Q: What does r2SCAN meta-GGA give for Fe9Ni2Ga (space group P-3m1)?
A: The density is 8.07 g/cm³, the energy above competing phases is 89 meV/atom, the cohesive energy is 4.52 eV/atom and the states at Fermi level is 0.83 per eV per atom.